First-principles data

Calculations on N2 Sb1 U2 in I4/mmm, no. 139 with DFT (r2SCAN) yield a magnetization M of 0.6 Bohr magnetons per atom.
With hybrid DFT (HSE06), we obtain for the Ag1 Ba1 La1 S3 (010) surface in P2_1/m, no. 11 (slab thickness = 8.5 Å) an average nearest-neighbour interatomic distance of 2.701 Å, a slab thickness between the outermost nuclei of 6.801 Å and a minimum nearest-neighbour distance of 2.519 Å.